1. hexagonal MgYAu2 [P63/mmc]: MACE-MPA-0 (machine-learned potential) formation energy -0.8 eV per atom
2. In2Se5 [Cc]: HSE06+D3(BJ) theoretical smallest direct gap 2.006 eV
3. cubic Ba2MnMoO6 [Fm-3m], under an applied pressure of 10 GPa: r2SCAN-L magnetic moment 0.4 μB per atom
4. Cr3Re4 [I4/mmm]: MS2 theoretical band gap 0.0 eV